* monoclinic Ga₂Mg₈Ge (C2/m, #12): DFT-r2SCAN absorption of a small sphere in water (400 to 700 nm) 8.8 μm²/μm³, absorption of a small sphere in water (700 to 1350 nm) 3.2 μm²/μm³
* YMg7Ag5 (Imm2): DFT-r2SCAN absorption of a small sphere in water (400 to 700 nm) 24 μm²/μm³, absorption of a small sphere in water (700 to 1350 nm) 2.5 μm²/μm³
* TbRuGe (Pnma): DFT-r2SCAN absorption of a small sphere in water (400 to 700 nm) 14 μm²/μm³, absorption of a small sphere in water (700 to 1350 nm) 5.2 μm²/μm³
* tetragonal Sn₃AgPd₄Ca₂ (P4̄m2, #115): DFT-r2SCAN absorption of a small sphere in water (400 to 700 nm) 34 μm²/μm³, absorption of a small sphere in water (700 to 1350 nm) 4.6 μm²/μm³
* orthorhombic PdBaSi₂ (Cmcm, #63): DFT-r2SCAN absorption of a small sphere in water (400 to 700 nm) 22 μm²/μm³, absorption of a small sphere in water (700 to 1350 nm) 8.8 μm²/μm³
* monoclinic PdTeS (C2/m, #12): DFT-r2SCAN absorption of a small sphere in water (400 to 700 nm) 28 μm²/μm³, absorption of a small sphere in water (700 to 1350 nm) 3.0 μm²/μm³
* hexagonal Zn₃Ba (P6₃/mmc, #194): DFT-r2SCAN absorption of a small sphere in water (400 to 700 nm) 15 μm²/μm³, absorption of a small sphere in water (700 to 1350 nm) 4.5 μm²/μm³
* PdPt2Al2 (P4/mbm): DFT-r2SCAN absorption of a small sphere in water (400 to 700 nm) 18 μm²/μm³, absorption of a small sphere in water (700 to 1350 nm) 6.0 μm²/μm³
* tetragonal Au₂AgCuMg₂Sc₂ (P4̄m2, #115): DFT-r2SCAN absorption of a small sphere in water (400 to 700 nm) 31 μm²/μm³, absorption of a small sphere in water (700 to 1350 nm) 4.1 μm²/μm³
* tetragonal InAu₂Tm₂ (P4/mbm, #127): DFT-r2SCAN absorption of a small sphere in water (400 to 700 nm) 21 μm²/μm³, absorption of a small sphere in water (700 to 1350 nm) 4.2 μm²/μm³
* rhombohedral V₄CH₃ (R3̄m, #166): DFT-r2SCAN absorption of a small sphere in water (400 to 700 nm) 13 μm²/μm³, absorption of a small sphere in water (700 to 1350 nm) 3.9 μm²/μm³
* hexagonal Ga₅CoSc₃ (P6̄2m, #189): DFT-r2SCAN absorption of a small sphere in water (400 to 700 nm) 12 μm²/μm³, absorption of a small sphere in water (700 to 1350 nm) 4.9 μm²/μm³
* tetragonal Sn₂Rh₄Sr (P4₂/mnm, #136): DFT-r2SCAN absorption of a small sphere in water (400 to 700 nm) 14 μm²/μm³, absorption of a small sphere in water (700 to 1350 nm) 4.0 μm²/μm³
* CrNi6In (P4/mmm): DFT-r2SCAN absorption of a small sphere in water (400 to 700 nm) 14 μm²/μm³, absorption of a small sphere in water (700 to 1350 nm) 2.9 μm²/μm³
* orthorhombic Al₂PdBa (Cmcm, #63): DFT-r2SCAN absorption of a small sphere in water (400 to 700 nm) 26 μm²/μm³, absorption of a small sphere in water (700 to 1350 nm) 7.9 μm²/μm³
* rhombohedral AlAg₈Ca₃ (R3m, #160): DFT-r2SCAN absorption of a small sphere in water (400 to 700 nm) 30 μm²/μm³, absorption of a small sphere in water (700 to 1350 nm) 3.4 μm²/μm³
* NaCeIrH6 (F-43m): DFT-r2SCAN absorption of a small sphere in water (400 to 700 nm) 16 μm²/μm³, absorption of a small sphere in water (700 to 1350 nm) 14 μm²/μm³
* tetragonal BiCa₃Te₄ (I4/mmm, #139): r²SCAN+rVV10 absorption of a small sphere in water (400 to 700 nm) 5.0 μm²/μm³, absorption of a small sphere in water (700 to 1350 nm) 27 μm²/μm³
* triclinic Al₂Ga₇Mg₂ (P1̄, #2): DFT-r2SCAN absorption of a small sphere in water (400 to 700 nm) 6.2 μm²/μm³, absorption of a small sphere in water (700 to 1350 nm) 1.9 μm²/μm³
* cubic Fe₇Mn (Im3̄m, #229): DFT-r2SCAN absorption of a small sphere in water (400 to 700 nm) 16 μm²/μm³, absorption of a small sphere in water (700 to 1350 nm) 7.5 μm²/μm³
* rhombohedral AlPdSrBa (R3m, #160): r²SCAN+rVV10 absorption of a small sphere in water (400 to 700 nm) 50 μm²/μm³, absorption of a small sphere in water (700 to 1350 nm) 7.3 μm²/μm³
* monoclinic InZnBa₂N (P2₁/m, #11): r²SCAN+rVV10 absorption of a small sphere in water (400 to 700 nm) 23 μm²/μm³, absorption of a small sphere in water (700 to 1350 nm) 11 μm²/μm³
* Ac2RhSi3 (Fmmm): DFT-r2SCAN absorption of a small sphere in water (400 to 700 nm) 12 μm²/μm³, absorption of a small sphere in water (700 to 1350 nm) 6.0 μm²/μm³
* Pd6AgAu (P4/mmm): DFT-r2SCAN absorption of a small sphere in water (400 to 700 nm) 19 μm²/μm³, absorption of a small sphere in water (700 to 1350 nm) 4.0 μm²/μm³